Calculated properties

| formula | space group | case | functional | remark | result |
|---|---|---|---|---|---|
| 3C-SiC | F-43m | Be on Si's site, 3C polytype, charge 0, spin 1, about C2v symmetry, nucleus: C with 4 Si at 1.89 to 1.90 Å, 3.0 Å from the atom with the most spin, mean of 4 alike | HSE06 hybrid DFT | - | isotropic HFCC for ¹³C 4.98 MHz; dipolar part of the ¹³C hyperfine interaction, (A∥ − A_iso)/2 2.68 MHz; net unpaired spin inside the atomic Voronoi polyhedron 0.047 electrons; integrated s spin density inside the atomic PAW sphere 0.002 electrons; atomic p spin population ρp (PAW sphere) 0.029 electrons |
| C | Fd-3m | Be on C's site, charge -1, spin 1/2, about C3v symmetry, nucleus: C with 3 C at 1.50 to 1.53 Å and 1 Be at 1.63 Å, 2.72 Å from the atom with the most spin, mean of 3 alike | r2SCAN on HSE06 geometries | in a test radical the isotropic part was over 25% off the all-electron value | isotropic HFCC for ¹³C 12.3 MHz; dipolar part of the ¹³C hyperfine interaction, (A∥ − A_iso)/2 5.99 MHz |